{"formula": "Ba3EuSi8", "sg": "Cmmm", "xc": "PW91", "net magnetic moment [μB per atom]": 0.57}